compound, symmetry, system, functional, remark, result
Co(iPr-dad)2 adsorbed on Si-terminated CoSi2(111) precovered with 2.0 N(CH3)2 per nm², -, "1.49 nm² cell, iPr-dad: 1,4-diisopropyl-1,4-diazabutadiene", r²SCAN+rVV10//rev-vdW-DF2, the same calculation in rev-vdW-DF2 missed its lab check on clean surfaces, adsorption energy (negative if bound) -1.23 eV; change in adsorption energy from the clean surface (positive if weaker) 0.22 eV
molybdenum monophosphide (MoP), P-6m2, "vacancy-mediated W diffusion, on the Mo sublattice, in a pair with one Mo vacancy", PBEsol on r²SCAN geometries, not checked against measurements; a structure wasn't relaxed in its final electronic state; activation energies built on it missed their lab check, migration barrier (within the (001) plane) 4.50 eV; upper bound on the migration barrier (in all three dimensions) 5.89 eV; top of the highest hop in which the guest moves (above the lowest guest-vacancy pair) 4.50 eV
β-Si3N4, P63/m, "Tc on Si's site, net spin 1 μB at charge -2 and 0 μB at charge -3, in a metastable form at charge -2", DFT (r2SCAN), one charge is never the lowest (negative U); this method missed its lab check, transition level above valence band (-2/-3) 2.88 eV; transition level below conduction band (-2/-3) 2.11 eV
"Zn-segregated Ru(0001)/wz-AlN(000-1) coincidence interface, N-terminated", -, "lowest-energy site, one solute atom per 0.76 nm², 4:3 surface unit cell match, twist angle 30°, AlN strain 0.5% and 0.5%", DFT (r2SCAN), "an idealized interface, with no sites tried inside the AlN", shortest Zn-Ru distance from the solute 2.54 Å; shortest Zn-N distance from the solute 2.73 Å; shortest Zn-Al distance from the solute 3.14 Å; Bader charge of the Zn solute 0.48 e; Voronoi volume of the Zn solute 13.8 Å³
insertion reaction AlCl3 + GeH2 → Al(GeH2Cl)Cl2 in the gas phase, -, -, ωB97M-V//ωB97X-D3(BJ), the bond is only partly broken in the product, reaction enthalpy at 298 K -112.6 kJ/mol; Gibbs energy of reaction at 100 °C and 1 bar -57.5 kJ/mol; Gibbs energy of reaction at 200 °C and 1 bar -42.4 kJ/mol; Gibbs energy of reaction at 300 °C and 1 bar -27.5 kJ/mol; Gibbs energy of reaction at 400 °C and 1 bar -12.7 kJ/mol
polar orthorhombic (Pca21) HfO2 with Sr on 3.12% of the cation sites and Nb on 6.25% of the cation sites, -, "zero pressure, single Hf29Nb2SrO64 SQS realization, uniform (no nucleation or domain walls) switching through the tetragonal phase", DFT (r2SCAN), the same calculation in r2SCAN+rVV10 missed its lab check; real films switch at far lower fields, intrinsic coercive field from the path's steepest slope (forward) 14.5 MV/cm; intrinsic coercive field from the path's steepest slope (backward) 14.0 MV/cm
w-aluminium nitride, -, "Hf–Li defect pair (Hf_Al–Li_Al), charge 0, spin 1/2, about C1 symmetry, nucleus: Hf with 5 N at 1.97 to 2.81 Å, part of the defect, 4.45 Å from the atom with the most spin", hybrid DFT (HSE06), the isotropic part lacks core polarization, principal ¹⁷⁷Hf hyperfine value (smallest in size) 0.33 MHz; principal ¹⁷⁷Hf hyperfine value (middle in size) -0.70 MHz; principal ¹⁷⁷Hf hyperfine value (largest in size) -0.87 MHz
*CH3OH → *CH2OH + *H on Ru(0001) predosed with fluorine to 11.8 atoms nm⁻², -, slab area 1.02 × 10⁻¹⁴ cm² per cell, rev-vdW-DF2, "this method missed its lab check on clean surfaces' barriers; the barrier may be too high, as the path starts above the reactants' lowest state; any barrier to entering the layer is left out", energy of the transition state relative to the gas-phase reactant 0.02 eV
an O vacancy in amorphous InGaZnO4 of low density (4.75 g/cm³), -, "mean over 6 sites with 2 In + 1 Ga around the O site, Fermi level at the conduction band minimum, against ½O2", hybrid DFT (HSE06), a learned potential made the glass; not checked against measurements, formation energy (charge +2) 4.25 eV
amorphous Ga-Zn oxide (Ga:Zn = 1:5), -, "Zn atom (bonded to 4 O; 2.88 Å from the defect) at interstitial H (charge -1; as a hydroxyl; nearest metals Zn at 2.3 Å, Zn at 2.3 Å, Zn at 2.4 Å, Zn at 2.6 Å and Zn at 2.9 Å)", LAK on r²SCAN geometries, "such values missed their lab check; a learned potential made the glass; it may ionize in a larger cell; metals trap two of the electrons, and in HSE06 such forms are almost never as stable as charge +1; includes a lasting rearrangement of the glass", quadrupole coupling C_Q of ⁶⁷Zn -15.4 MHz
"hydroxylated α-Al2O3(1-102), with 4.1 terminal OH and 4.1 bridging OH per nm²", -, "band of the antisymmetric C-H stretch of CH3 bonded to Si (6 modes per cell) at the reacting site after the step O-H* + SiMe3(NMe2) → O-SiMe3* + HNMe2, 1.2 nm² cell", rev-vdW-DF2, not checked against measurements; the product may have lower forms, "infrared intensity (per cell, field normal to the surface) 23 km/mol"
reaction Al(iPr-amd)(CH3)2* → Al(iPr-amd)(CH3)* + CH3* on Al/Cu-terminated θ-CuAl2(101), -, "iPr-amd: N,N'-diisopropylacetamidinate", optB88-vdW//rev-vdW-DF2, this method puts whole depositions too far uphill, reaction energy (each species adsorbed separately) -0.41 eV
"fluorinated monoclinic HfO2(-111), with 18.3 F per nm²", -, "one impact of a neutral 50 eV Ar atom, incident at 75° from the normal, on a line that passes 0.66 Å from F 1.8 Å above the top and 1.29 Å from F 1.0 Å above the top, slab at 0 K, depths below the host's highest atom, negative above it", r²SCAN molecular dynamics, "one trajectory, not a mean", distance from the projectile to its nearest atom (at 26 fs) 2.66 Å; distance from the projectile to its nearest atom (at 30.1 fs) 2.51 Å; distance from the projectile to its nearest atom (at 46.9 fs) 2.14 Å; distance from the projectile to its nearest atom (at 54.7 fs) 1.49 Å; distance from the projectile to its nearest atom (at 61.7 fs) 2.04 Å; distance from the projectile to its nearest atom (at 77.5 fs) 2.69 Å
perovskite CaTiO3 supercell of 8 formula units with 1 Ti replaced by Zn and another 2 by Ta, -, "stress-free P1 cell, most stable ordering found, pseudocubic frame with a ≤ b ≤ c, single-domain state at 0 K, strain held fixed", DFT-PBEsol, "the same calculation in r2SCAN+rVV10 missed its lab check; the cell is polar, so this may be a frozen ferroelectric's response; r2SCAN+rVV10 overestimates undoped CaTiO3's permittivity", mean static permittivity 126; static permittivity along a 151; static permittivity along b 165; static permittivity along c 62.6
ligand redistribution Zr(C2H5)F3(g) + Zn(C2H5)2(g) → Zr(C2H5)2F2(g) + Zn(C2H5)F(g), -, -, PW6B95-D3(BJ)//ωB97X-D3(BJ), not checked against measurements, reaction enthalpy at 298 K 109.7 kJ/mol
carbon (C), Fd-3m, "Sb substituting for C at an intrinsic stacking fault (ISF) on (111), q = 0, including its carrier, as in heavily doped material", r²SCAN (VASP), -, Bader charge of Sb (on the site nearest the fault plane) 1.9 e; shortest Sb-C distance (on the site nearest the fault plane) 1.897 Å; displacement of Sb off its site (on the site nearest the fault plane) 0.01 Å; Bader charge of Sb (far from the fault) 1.9 e; shortest Sb-C distance (far from the fault) 1.880 Å; displacement of Sb off its site (far from the fault) 0.01 Å